Computed values

When potassium thiotellurite (K2TeS3) [#14] is calculated with r²SCAN+rVV10, from the elastic constants, the compressional wave speed in the polycrystal is 3.16 km/s, the polycrystalline shear wave velocity v_s is 1.81 km/s and the θ_D from the elastic constants C_ij is 186 K.

When Ca7F48FeNb8 [#2] is calculated with r²SCAN, from the elastic constants, the compressional wave speed in the polycrystal is 2.67 km/s, the polycrystalline shear wave velocity v_s is 1.96 km/s and the θ_D from the elastic constants C_ij is 226 K.

We ran r²SCAN+rVV10, from the elastic constants on InMo3Te3 [#176] and found that its compressional wave speed in the polycrystal is 3.22 km/s, its polycrystalline shear wave velocity v_s is 1.86 km/s and its θ_D from the elastic constants C_ij is 196 K.

We ran r²SCAN, from the elastic constants on GeZr3 [#86] and found that its compressional wave speed in the polycrystal is 5.30 km/s, its polycrystalline shear wave velocity v_s is 2.89 km/s and its θ_D from the elastic constants C_ij is 347 K.

We ran r²SCAN+rVV10, from the elastic constants on La3OSb [#221] and found that its compressional wave speed in the polycrystal is 4.10 km/s, its polycrystalline shear wave velocity v_s is 2.06 km/s and its θ_D from the elastic constants C_ij is 234 K.

When Sc5Si4 [Pnma] is calculated with r²SCAN, from the elastic constants, the compressional wave speed in the polycrystal is 7.19 km/s, the polycrystalline shear wave velocity v_s is 4.17 km/s and the θ_D from the elastic constants C_ij is 515 K.

We ran r²SCAN, from the elastic constants on AgAsO4Sr [#63] and found that its compressional wave speed in the polycrystal is 4.78 km/s, its polycrystalline shear wave velocity v_s is 2.20 km/s and its θ_D from the elastic constants C_ij is 291 K.

We ran r²SCAN+rVV10, from the elastic constants on Hg2Ru2O7 [Fd-3m] and found that its compressional wave speed in the polycrystal is 5.79 km/s, its polycrystalline shear wave velocity v_s is 3.07 km/s and its θ_D from the elastic constants C_ij is 444 K.